First-principles data

Au7CdGa2In [C2]
functional: SevenNet-0 (machine-learned potential)
remark: doubtful: the cell and its end members may not have kept one structure
mixing enthalpy with respect to C2/m Au7In2Ga2 and C2/m Au7Cd2Ga2: -1.802 meV/atom